RPBE gives tungsten replacing silicon in Ni2Si [Pnma] (remark: not checked against measurements) a formation energy relative to that of W's most stable site (extreme Ni-rich limit, where a native defect costs no energy) of 0.00 eV, a formation energy relative to that of W's most stable site (extreme Si-rich limit, where a native defect costs no energy) of 2.90 eV and a formation energy relative to that of W's most stable site (chemical potentials midway between their two extremes) of 1.37 eV.